Computed values

We ran r2SCAN on Mn3Fe6Ga3Ge2 [P4mm, no. 99] and found that its calculated band gap is 0.0 eV.